MgCdZn2O4 (space group Pm)
functional: MACE-MPA-0 (machine-learned potential)
bulk modulus B$_{0}$: 107 GPa

ordered ScGa$_{0.5}$Al$_{1.5}$ (space group R$\bar{3}$m, No. 166)
functional: r2SCAN
bulk modulus B$_{0}$: 95 GPa

Co4 Nb1 Ru1 (space group F$\bar{4}$3m, No. 216)
functional: MACE-MPA-0 (machine-learned potential)
bulk modulus B$_{0}$: 230 GPa

Ba1 Pb3 Rh1 (space group I4mm, No. 107)
functional: HSE06
bulk modulus B$_{0}$: 57 GPa

Ge1 Mg2 O6 Si1 (space group Cc, No. 9)
functional: PBEsol
bulk modulus B$_{0}$: 115 GPa

Cr1 Ni6 Sb1 (space group P4/mmm, No. 123)
functional: MACE-MPA-0 (machine-learned potential)
bulk modulus B$_{0}$: 180 GPa

Cd3 Se2 Te2 Zn1 (space group R3m, No. 160)
functional: PET-OMat-S (machine-learned potential)
bulk modulus B$_{0}$: 40 GPa

Ba1 P2 Zn2 (space group P$\bar{3}$m1, No. 164)
functional: PET-OMAD-S (machine-learned potential)
bulk modulus B$_{0}$: 62 GPa

Cd2 Hg2 S1 Te3 (space group P3m1, No. 156)
functional: r2SCAN
bulk modulus B$_{0}$: 42 GPa

Cr1 F6 Mg1 Rb1 (space group P312, No. 149)
functional: PET-OMat-S (machine-learned potential)
bulk modulus B$_{0}$: 35 GPa

InAgS (space group R-3m)
functional: PET-OMat-S (machine-learned potential)
bulk modulus B$_{0}$: 32 GPa

Pb2CdNSb (space group P4/mmm)
functional: PET-OMat-S (machine-learned potential)
bulk modulus B$_{0}$: 60 GPa

Ni3 Sb1 Sn2 (space group Cmcm, No. 63)
functional: PET-OMat-S (machine-learned potential)
bulk modulus B$_{0}$: 114 GPa

Ag1 Sb2 U1 (space group P4/nmm, No. 129)
functional: PBEsol
bulk modulus B$_{0}$: 87 GPa

Au2 Bi1 Se1 (space group R$\bar{3}$m, No. 166)
functional: PET-OMAD-S (machine-learned potential)
bulk modulus B$_{0}$: 90 GPa

Ag2ZnSiTe4 (space group I-4)
functional: PET-OMat-S+D3(BJ) (machine-learned potential)
bulk modulus B$_{0}$: 48 GPa

In2 Mg3 Ru2 (space group R$\bar{3}$m, No. 166)
functional: HSE06
bulk modulus B$_{0}$: 93 GPa

Al3 Co1 Hf2 (space group P6$_{3}$/mmc, No. 194)
functional: r2SCAN
bulk modulus B$_{0}$: 137 GPa

Hg2 S1 Se2 Te2 Zn3 (space group P1, No. 1), ordered, space group P1, 59% unlike pairs
functional: SevenNet-l3i5 (machine-learned potential)
bulk modulus B$_{0}$: 46 GPa

Ag1 In2 Sb1 (space group P4/mmm, No. 123)
functional: HSE06
bulk modulus B$_{0}$: 51 GPa

In1 La1 Na2 Se4 (space group P2/m, No. 10)
functional: PBEsol
bulk modulus B$_{0}$: 38 GPa

Ba4 Ge3 O10 (space group I4/mmm, No. 139)
functional: SevenNet-0 (machine-learned potential)
bulk modulus B$_{0}$: 110 GPa

Hf2GeSiO8 (space group I-4)
functional: SevenNet-0 (machine-learned potential)
bulk modulus B$_{0}$: 226 GPa

Nb1 Ru2 Ti3 (space group P4/mmm, No. 123)
functional: r2SCAN
bulk modulus B$_{0}$: 187 GPa

Cu4 Eu1 P3 (space group P4/mmm, No. 123)
functional: PBEsol
bulk modulus B$_{0}$: 121 GPa

Ag6 P1 Sb1 Te6 (space group R3m, No. 160)
functional: MACE-MPA-0 (machine-learned potential)
bulk modulus B$_{0}$: 27 GPa

C$_{4}$H$_{5}$AsO$_{4}$S (space group P$\bar{1}$, No. 2)
functional: r2SCAN+rVV10
bulk modulus B$_{0}$: 11 GPa

NbZrInAl (space group P4mm)
functional: PET-OMAD-S (machine-learned potential)
bulk modulus B$_{0}$: 118 GPa

Al1 C1 Cr1 Ti1 (space group P$\bar{3}$m1, No. 164)
functional: PET-OMat-S (machine-learned potential)
bulk modulus B$_{0}$: 142 GPa

Au6 Co1 Li1 Mn1 (space group Cm, No. 8)
functional: SevenNet-0 (machine-learned potential)
bulk modulus B$_{0}$: 119 GPa

Cr1 Ni5 (space group P4/mmm, No. 123)
functional: MACE-MPA-0 (machine-learned potential)
bulk modulus B$_{0}$: 212 GPa

Ca3 Nd1 Pd4 (space group P4/mmm, No. 123)
functional: MACE-MPA-0 (machine-learned potential)
bulk modulus B$_{0}$: 58 GPa